{"formula": "TaTiSi₂", "sg": "Pmn2₁, orthorhombic", "xc": "DFT (LDA)", "remark": "doubtful: it includes the strain energy of another functional's geometry", "ΔEf [eV atom⁻¹]": -0.67}